First-principles data

manganese nitride Mn<sub>3</sub>N<sub>2</sub> (R-3c, No. 167), (0001) face, film 6.8 angstroms in thickness / r2SCAN+rVV10 / D(E) averaged from about 0.2 eV below to about 0.2 eV above E<sub>F</sub> 0.493 states/eV per atom / spin polarisation in the vicinity of the Fermi level 35.72 % / largest on-site spin moment 3.502 Bohr magnetons
MnCo5Ga2 (I4/mmm) / GAM / D(E) averaged from about 0.2 eV below to about 0.2 eV above E<sub>F</sub> 0.681 states/eV per atom / spin polarisation in the vicinity of the Fermi level -38.10 % / largest on-site spin moment 3.285 Bohr magnetons
Pd-Zn-In compound Pd<sub>6</sub>ZnIn<sub>5</sub> (C2/m, No. 12), (0 1 0) face, film 20.5 angstroms in thickness / r2SCAN+SOC / D(E) averaged from about 0.2 eV below to about 0.2 eV above E<sub>F</sub> 0.355 states/eV per atom
hafnium molybdenum platinum silicide Hf<sub>2</sub>MoPtSi<sub>2</sub> (Pmn2<sub>1</sub>, No. 31), (0 1 0) face, film 13.4 angstroms in thickness / PBEsol / D(E) averaged from about 0.2 eV below to about 0.2 eV above E<sub>F</sub> 0.623 states/eV per atom